First-principles data

DFT (PBEsol) run on Ge3Sc10Te3 [P-62m, hexagonal], neutral Ge_Te defect, vs. pure elements, 32 atoms/cell finished: formation energy = 0.1 eV
DFT (PBEsol) run on KNa2P [Pmmn] finished: formation energy = -0.3 eV per atom
hybrid DFT (HSE06) run on Sr2UCu2S5 [C2/m], (010) surface, 5.9 Å film (remark: doubtful: it includes the strain energy of another functional's geometry) finished: surface energy = 0.9 J/m²
hybrid DFT (HSE06) run on HfIn2 [Cmmm, orthorhombic], (0 1 0) slab, 6.7 Å thick layer (remark: doubtful: it includes the strain energy of another functional's geometry) finished: surface energy = 1.3 J/m²
DFT (PBEsol) run on GaRhZr [P-62m, hexagonal], (10-10) slab, 12.5 Å thick layer finished: surface energy = 2.2 J/m²
DFT (LDA) run on Ru2InSn [P4/mmm], neutral Sn vacancy, 32-atom cell finished: density of states within about 0.4 eV of the Fermi level = 0.952 states/eV per atom
DFT (LDA) run on RuSn2 [I4/mcm], Mn substituting for Ru, 1 in 8 finished: density of states within about 0.4 eV of the Fermi level = 0.648 states/eV per atom, spin polarisation near the Fermi level = -9.42 %, net spin moment of the cell = 3.595 μB, largest spin moment on one atom = 3.125 μB
DFT (PBEsol) run on BaPdGeSi2 [I4mm], (100) surface, 4.4 Å film (remark: doubtful) finished: density of states within about 0.2 eV of the Fermi level = 0.537 states/eV per atom
DFT (LDA) run on V4Al5 [I4/mmm] finished: density of states within about 0.4 eV of the Fermi level = 0.731 states/eV per atom
DFT (r2SCAN) run on Nb2Pd9V [P4/mmm, tetragonal] finished: spin polarisation near the Fermi level = 32.92 %, largest spin moment on one atom = 2.364 μB
DFT (PBEsol) run on MoRu2 [P63/mmc], (0001) surface, 13.0 Å film finished: surface energy = 2.4 J/m²
DFT (r2SCAN) run on Ga2Mg5Rh4 [P-1, triclinic], (0 0 1) slab, 22.4 Å thick layer finished: calculated band gap = 0.0 eV
r2SCAN+SOC run on Al2MgPt9 [P4/mmm, tetragonal], neutral Va_Pt defect (site 1 of 4), calculated in a cell of 48 atoms finished: density of states within about 0.4 eV of the Fermi level = 0.640 states/eV per atom
DFT (PBEsol) run on Ga4AlAs5 [I-4], (100) surface, 4.5 Å film finished: surface energy = 1.1 J/m²
r2SCAN+SOC run on Ga2La5 [C2/c, monoclinic], In_Ga defect, 1 out of 8 (remark: doubtful: it includes the strain energy of another functional's geometry) finished: substitution energy = 0.0 eV
DFT (PBEsol) run on HfO8TiV2 [Imm2, orthorhombic], neutral Va_O defect (site 4 of 4), calculated in a cell of 36 atoms finished: density of states within about 0.4 eV of the Fermi level = 0.338 states/eV per atom, spin polarisation near the Fermi level = 90.35 %, net spin moment of the cell = 8 μB, largest spin moment on one atom = 1.123 μB